DFT results

We ran HSE06 hybrid DFT on interstitial H next to interstitial H in monoclinic HfO2 (space group P21/c) (net spin 1 μB at charge +1 and 0 μB at charge 0, in a metastable form at charge +1) (remark: one charge is never the lowest (negative U); one vibration describes it poorly; such values missed their lab check) and found that its effective phonon energy ħΩ in charge state +1, along the +1/0 configuration coordinate is 91 meV, its Huang–Rhys factor S for relaxation in charge state 0 from the geometry of charge state +1 is 49 and its effective phonon energy ħΩ in charge state 0, along the +1/0 configuration coordinate is 91 meV.